Calculated properties

formula  symmetry  method  result
ammonium metaarsenite  P21/c  r2SCAN+rVV10  m_h* (∥ b) 1.2 m0; valence-band hole effective mass at an angle of 3° to the reciprocal axis c* 4.6 m0; effective hole mass along a direction 3° from the a axis 12 m0
CaN2I2  C2/m  r2SCAN+rVV10  a-axis hole effective mass 0.85 m0; m_h* (∥ b) 0.94 m0
C4H6S3  P21/c  r2SCAN+rVV10  valence-band hole effective mass at an angle of 9° to the reciprocal axis c* 6.1 m0; m_h* (∥ b) 6.7 m0; effective hole mass along a direction 9° from the a axis 16 m0
InAl(BO3)2  R-3  r²SCAN  ab-plane hole mass 2.9 m0; c-axis hole effective mass 4.5 m0
Rb2LaNb2O7Cl  P4/mmm  r²SCAN  ab-plane hole mass 1.7 m0
KCeSe4  P4/nbm  r2SCAN+rVV10  ab-plane hole mass 20 m0
C2H10MoN2O10S2  C2/c  r2SCAN+U+rVV10  effective hole mass along a direction 12° from the a axis 4.6 m0; valence-band hole effective mass at an angle of 12° to the reciprocal axis c* 15 m0; m_h* (∥ b) 18 m0
RbPdIO6  P312  r²SCAN  ab-plane hole mass 4.7 m0; c-axis hole effective mass 45 m0
NaBaY(BO3)2  R-3  r²SCAN  ab-plane hole mass 1.7 m0
K6O2S  C2/m  r2SCAN+rVV10  m_h* (∥ b) 3.5 m0; effective hole mass along a direction 2° from the a axis 34 m0
CaMo3O(PO4)3  P21/m  r2SCAN+U  m_h* (∥ b) 1.3 m0
Wadsley–Roth Nb9O21(PO4)  I-4  r²SCAN  ab-plane hole mass 4.9 m0; c-axis hole effective mass 2.2 m0
C7H12Cl3NO4S  P-1  r2SCAN+rVV10  a-axis hole effective mass 6.8 m0; hole effective mass m_h* at 5° from [010] 14 m0
LiCaYS3  C2/m  r²SCAN  hole mass 13° off [101] 0.48 m0; hole mass 26° off [10−1] 2.2 m0; m_h* (∥ b) 4.7 m0
LuTaO4  I41/a  r²SCAN  ab-plane hole mass 2.1 m0; c-axis hole effective mass 6.7 m0
Li3Ca2PaS6  C2/m  r²SCAN  valence-band hole effective mass at an angle of 18° to the reciprocal axis c* 1.7 m0; m_h* (∥ b) 1.9 m0; effective hole mass along a direction 18° from the a axis 2.1 m0